Calculated properties

AlSeI (Pnma, orthorhombic), (0 1 0) surface plane by r2SCAN+rVV10 → E_surf 0.11 J m-2
AlGd (Pbcm, orthorhombic), (0 2 1) surface plane by r2SCAN → E_surf 1.18 J m-2
Bi2CuLa (P4/nmm, tetragonal), (2 0 1) surface plane by r2SCAN+rVV10 → E_surf 0.91 J m-2
YAcSe3 (Cmcm), (130) surface by r2SCAN+rVV10 → E_surf 0.68 J m-2
LuI2 (P-3m1, trigonal), (01-12) surface plane by r2SCAN+D4 (remark: perhaps lowered by a distortion) → E_surf 0.23 J m-2
NbInK2O5 (Ima2, orthorhombic), (0 1 0) surface plane by r2SCAN → E_surf 0.69 J m-2
OsSeS (R3), (01-12) surface by r2SCAN → E_surf 1.62 J m-2
Mg3Se2S (I-4m2, tetragonal), (1 0 0) surface plane by r2SCAN+rVV10 → E_surf 0.67 J m-2
scandium monogermanide (ScGe) (Cmcm, orthorhombic), (1 1 1) surface plane by r2SCAN → E_surf 1.07 J m-2
CoRe3 (R-3m, rhombohedral), (01-12) surface plane by r2SCAN → E_surf 3.25 J m-2
Al7Ag5Ca (Imm2, orthorhombic), (1 0 1) surface plane by r2SCAN → E_surf 0.91 J m-2
Pd3LaSi (P4mm, tetragonal), (1 1 1) surface plane by r2SCAN → E_surf 1.17 J m-2